Computed values

Nb2S5 (I4/mmm) by r²SCAN+rVV10 -> DOS within ~0.2 eV of E_F 0.422 states/eV per atom
La2PbTiO6 (P4/mmm) by r²SCAN (remark: doubtful) -> DOS within ~0.2 eV of E_F 0.473 states/eV per atom
Ba2SrTi3O9 (Amm2), -0.5% biaxial strain in the (001) plane by PBEsol -> cell volume per atom 12.3 Å³ per atom
W3Mo5N8 (P3m1) by PBEsol -> cell volume per atom 9.9 Å³ per atom
LiAg2 (P-3m1) by PBE+D3(BJ) -> cell volume per atom 15.8 Å³ per atom
Sn3Se4Te2 (P-3m1) by PBEsol -> DOS within ~0.2 eV of E_F 0.282 states/eV per atom
TiVCN (R3m) by SCAN -> DOS within ~0.2 eV of E_F 0.419 states/eV per atom, ⟨v_F⟩ 4.295 10⁵ m/s
Mg3Sn2O5 (I4/mmm) by PBEsol -> calculated density 4.670 g/cm^3, nearest-neighbor distance averaged over all atoms 2.102 Å, unit-cell parameter a 3.040 Å, cell length c 30.04 Å, mean Sn-site bond distance (CN = 6) 2.471 Å
ZnNi2O4 spinel by r²SCAN+rVV10 -> DOS within ~0.4 eV of E_F 0.447 states/eV per atom, electron spin polarization in an energy window around E_F 99.92 %, largest atomic spin magnetic moment 0.982 μ_B
MnFe3 (P2/m) by PBEsol -> DOS within ~0.2 eV of E_F 1.049 states/eV per atom, ⟨v_F⟩ 2.568 10⁵ m/s, electron spin polarization in an energy window around E_F 43.74 %, largest atomic spin magnetic moment 2.193 μ_B
PtNi3 (P2/m) by optB88-vdW -> total magnetic moment per atom 0.52 μB/atom; vs measured: Ni0.75Pt0.25 (alloy): saturation moment per atom = 0.44 μB
Ge4Se3S (Pc) by PET-MAD-S 1.6 (machine-learned potential) (remark: doubtful: it includes the strain energy of another functional's geometry) -> energy per atom referenced to the Pm atomic arrangement -0.653 meV per atom